Formula, Space group, Method, Result
BaLaMg2, Pmm2, r2SCAN, imaginary dielectric function ε_2 (interband only) at 3 eV 7.9; imaginary dielectric function ε_2 (interband only) at 5 eV 3.3
tetragonal lanthanum iridium gold silicide La2Ir3AuSi4, P-4m2, r2SCAN, imaginary dielectric function ε_2 (interband only) at 0.5 eV 74; imaginary dielectric function ε_2 (interband only) at 0.75 eV 56; imaginary dielectric function ε_2 (interband only) at 1 eV 34; imaginary dielectric function ε_2 (interband only) at 1.25 eV 27; imaginary dielectric function ε_2 (interband only) at 1.5 eV 22; imaginary dielectric function ε_2 (interband only) at 2 eV 11